{"compound": "slab model of the orthorhombic Pca21 ZrO2 (010) surface (free-standing, 4 cation layers)", "system": "polar axis along c, clean surfaces", "method": "LDA on r2SCAN+rVV10 geometries", "remark": "not checked against measurements", "specific surface energy (mean of both faces) [J/m2]": 1.91, "energy measured from that of the bulk P21/c monoclinic structure [meV per cation]": 839.2, "E(parent bulk) − E(monoclinic P21/c bulk) [meV per cation]": 40.1, "magnitude of the vacuum-level step across the film [eV]": 0.00}
{"compound": "a free-standing (-111) film of 5 cation layers cut from monoclinic (P21/c) HfO2", "system": "at -1.5% biaxial strain, bare", "method": "one-shot HSE06 on r2SCAN+rVV10 orbitals and geometries", "remark": "not checked against measurements", "specific surface energy (mean of both faces, relative to the equally strained crystal) [J/m2]": 1.06, "energy above the unstrained bulk P21/c phase [meV per cation]": 308.3, "bulk energy change from the unstrained monoclinic (P21/c) phase to the parent crystal at the slab's strain [meV per cation]": 28.1}